Formula & Symmetry & Functional & ΔH$_f$ [eV atom⁻¹] \\
\hline
trigonal BaCa$_2$CuSi$_2$O$_8$ & No. 164 & MACE-MPA-0 (machine-learned potential) & -2.71 \\
trigonal WMo$_3$SSe$_7$ & No. 156 & rVV10 & -0.60 \\